SiGe (F-43m) with Tl on 3.12% of the Si sites (7.3×10²⁰ cm⁻³), ordered alloy, periodic array of neutral dopants, at the undoped r2SCAN lattice, no spin-orbit coupling by HSE06 on r2SCAN geometries (remark: not checked against measurements) -> VBM energy of the doped crystal relative to the pristine VBM, after alignment at the host cores 0.233 eV, spectral weight retained by the valence band edge 83 %, Tl character of the VBM 6.6 %, dopant-induced CB edge shift (host-core reference) 0.047 eV, CBM spectral weight 97 %, CBM weight on Tl 1.2 %
Si3Ge (P-4m2) with P on 4.17% of the Si sites (1.5×10²¹ cm⁻³), ordered alloy, periodic array of neutral dopants, site beside 4 Si, at the undoped r2SCAN lattice, site symmetry -42m, no spin-orbit coupling by DFT-r2SCAN (remark: not checked against measurements; another form is close in energy, and other methods may prefer it) -> VBM energy of the doped crystal relative to the pristine VBM, after alignment at the host cores -0.101 eV, spectral weight retained by the valence band edge 98 %, P character of the VBM 2.5 %, dopant-induced CB edge shift (host-core reference) -0.045 eV, CBM spectral weight 100 %, CBM weight on P 2.1 %
SiGe (F-43m) with Bi on 3.12% of the Ge sites (7.3×10²⁰ cm⁻³), ordered alloy, periodic array of neutral dopants, at the undoped r2SCAN lattice, no spin-orbit coupling by TASK on r2SCAN geometries (remark: not checked against measurements) -> VBM energy of the doped crystal relative to the pristine VBM, after alignment at the host cores -0.029 eV, spectral weight retained by the valence band edge 99 %, Bi character of the VBM 2.5 %, dopant-induced CB edge shift (host-core reference) -0.119 eV, CBM spectral weight 84 %, CBM weight on Bi 6.9 %
Ge (Fd-3m) with Tl on 0.781% of the Ge sites (3.4×10²⁰ cm⁻³), periodic array of neutral dopants, at the undoped r2SCAN lattice, no spin-orbit coupling, conduction band edge taken at L by TASK on r2SCAN geometries (remark: not checked against measurements) -> VBM energy of the doped crystal relative to the pristine VBM, after alignment at the host cores 0.115 eV, spectral weight retained by the valence band edge 90 %, Tl character of the VBM 3.5 %, dopant-induced CB edge shift (host-core reference) 0.025 eV, CBM spectral weight 97 %, CBM weight on Tl 0.3 %
crystalline silicon (Fd-3m) with 9.2×10²⁰ cm⁻³ of tin impurities occupying 1.85% of the lattice sites, periodically repeated neutral dopants, lattice constants fixed at the undoped r2SCAN values, no SOC by DFT-r2SCAN (remark: not checked against measurements) -> VBM energy of the doped crystal relative to the pristine VBM, after alignment at the host cores 0.062 eV, spectral weight retained by the valence band edge 95 %, Sn character of the VBM 6.8 %, dopant-induced CB edge shift (host-core reference) 0.003 eV, CBM spectral weight 99 %, CBM weight on Sn 2.4 %
crystalline silicon (Fd-3m) with 7.7×10²⁰ cm⁻³ of indium impurities occupying 1.56% of the lattice sites, periodically repeated neutral dopants, lattice constants fixed at the undoped r2SCAN values, no SOC by HSE06 on r2SCAN geometries (remark: not checked against measurements) -> VBM energy of the doped crystal relative to the pristine VBM, after alignment at the host cores 0.224 eV, spectral weight retained by the valence band edge 83 %, In character of the VBM 8.6 %, dopant-induced CB edge shift (host-core reference) 0.048 eV, CBM spectral weight 98 %, CBM weight on In 1.6 %
F-43m phase of InP with Mg-for-In substitution at 6.25% of the In positions (doping level 1.2×10²¹ cm⁻³), ordered neutral dopants, r2SCAN+rVV10 lattice parameters of the pristine host, spin-orbit coupling neglected by HSE06 on r2SCAN geometries (remark: not checked against measurements) -> VBM energy of the doped crystal relative to the pristine VBM, after alignment at the host cores 0.070 eV, spectral weight retained by the valence band edge 99 %, Mg character of the VBM 0.5 %, dopant-induced CB edge shift (host-core reference) 0.155 eV, CBM spectral weight 97 %, CBM weight on Mg 0.6 %
F-43m phase of InP with C-for-In substitution at 6.25% of the In positions (doping level 1.2×10²¹ cm⁻³), periodic array of neutral dopants, at the undoped r2SCAN+rVV10 lattice, site symmetry 3m, no spin-orbit coupling by DFT-r2SCAN (remark: not checked against measurements; another form is close in energy, and other methods may prefer it) -> VBM energy of the doped crystal relative to the pristine VBM, after alignment at the host cores 0.025 eV, spectral weight retained by the valence band edge 71 %, C character of the VBM 2.2 %, minority-spin VBM minus majority-spin VBM -0.073 eV, dopant-induced CB edge shift (host-core reference) -0.399 eV, CBM spectral weight 51 %
β-phase Ga2O3 (C2/m) doped on O sites to H/(H + O) = 1.67 at.% (9.5×10²⁰ H atoms/cm³), neutral dopant in a periodic supercell, site coordinated by 3 Ga (1 tetrahedral), undoped r2SCAN lattice parameters, C_s site symmetry, without SOC by TASK on r2SCAN geometries (remark: not checked against measurements; another form is close in energy, and other methods may prefer it) -> VBM energy of the doped crystal relative to the pristine VBM, after alignment at the host cores -0.026 eV, spectral weight retained by the valence band edge 93 %, H character of the VBM 0.1 %, dopant-induced CB edge shift (host-core reference) 0.056 eV, CBM spectral weight 96 %, CBM weight on H 0.9 %
Ge (Fd-3m) substitutionally doped with 1.4×10²¹ cm⁻³ Al (3.12 at.%), periodically doped with neutral impurities, r2SCAN cell parameters from before doping, excluding SOC, CB edge read at the L point by TASK on r2SCAN geometries (remark: not checked against measurements) -> VBM energy of the doped crystal relative to the pristine VBM, after alignment at the host cores 0.139 eV, spectral weight retained by the valence band edge 97 %, Al character of the VBM 2.2 %, dopant-induced CB edge shift (host-core reference) 0.142 eV, CBM spectral weight 93 %, CBM weight on Al 1.0 %
F-43m phase of InP with Cd-for-In substitution at 6.25% of the In positions (doping level 1.2×10²¹ cm⁻³), ordered neutral dopants, r2SCAN+rVV10 lattice parameters of the pristine host, spin-orbit coupling neglected by TASK on r2SCAN geometries (remark: not checked against measurements) -> VBM energy of the doped crystal relative to the pristine VBM, after alignment at the host cores 0.138 eV, spectral weight retained by the valence band edge 96 %, Cd character of the VBM 3.6 %, dopant-induced CB edge shift (host-core reference) 0.120 eV, CBM spectral weight 98 %, CBM weight on Cd 1.6 %
4H-SiC (P63mc) with Sb on 6.25% of the Si sites (3.0×10²¹ cm⁻³), periodic array of neutral dopants, site beside 4 C (quasi-cubic), at the undoped r2SCAN lattice, site symmetry 3m, no spin-orbit coupling by TASK on r2SCAN geometries (remark: not checked against measurements; another form is close in energy, and other methods may prefer it) -> VBM energy of the doped crystal relative to the pristine VBM, after alignment at the host cores -0.104 eV, spectral weight retained by the valence band edge 96 %, Sb character of the VBM 2.8 %, dopant-induced CB edge shift (host-core reference) -0.269 eV, CBM spectral weight 97 %, CBM weight on Sb 18 %
Ta-doped InGaZnO4 (R3m, 25% of In sites substituted, 3.1×10²¹ cm⁻³), crystal with separate Ga and Zn layers, neutral dopants in a periodic supercell, undoped r2SCAN lattice parameters, without SOC by TASK on r2SCAN geometries (remark: not checked against measurements; dopant states pin the Fermi level, so the carrier count is an estimate) -> VBM energy of the doped crystal relative to the pristine VBM, after alignment at the host cores 0.031 eV, spectral weight retained by the valence band edge 97 %, Ta character of the VBM 0.1 %, minority-spin VBM minus majority-spin VBM 0.002 eV, dopant-induced CB edge shift (host-core reference) -0.035 eV, CBM spectral weight 83 %
F-43m phase of SiGe with In-for-Si substitution at 6.25% of the Si positions (doping level 1.5×10²¹ cm⁻³), neutral dopants arranged periodically in an ordered alloy, fixed undoped r2SCAN cell, without spin-orbit interaction by DFT-r2SCAN (remark: not checked against measurements) -> VBM energy of the doped crystal relative to the pristine VBM, after alignment at the host cores 0.264 eV, spectral weight retained by the valence band edge 86 %, In character of the VBM 7.7 %, dopant-induced CB edge shift (host-core reference) 0.103 eV, CBM spectral weight 96 %, CBM weight on In 2.9 %
β-Ga2O3 (space group C2/m) doped with 1.6×10²¹ cm⁻³ W (4.17% substitution on the Ga sublattice), charge-neutral periodic doping, site bonded to 6 oxygen atoms, cell fixed to the undoped r2SCAN lattice, dopant site symmetry m, no spin-orbit interaction by TASK on r2SCAN geometries (remark: not checked against measurements) -> VBM energy of the doped crystal relative to the pristine VBM, after alignment at the host cores -0.033 eV, spectral weight retained by the valence band edge 98 %, W character of the VBM 0.1 %, minority-spin VBM minus majority-spin VBM 0.017 eV, dopant-induced CB edge shift (host-core reference) 0.111 eV, CBM spectral weight 92 %
crystalline germanium (Fd-3m) with 2.0×10²⁰ cm⁻³ of phosphorus impurities occupying 0.463% of the lattice sites, periodically doped with neutral impurities, r2SCAN cell parameters from before doping, excluding SOC, CB edge read at the L point by TASK on r2SCAN geometries (remark: not checked against measurements) -> VBM energy of the doped crystal relative to the pristine VBM, after alignment at the host cores -0.023 eV, spectral weight retained by the valence band edge 99 %, P character of the VBM 0.3 %, dopant-induced CB edge shift (host-core reference) -0.042 eV, CBM spectral weight 98 %, CBM weight on P 1.3 %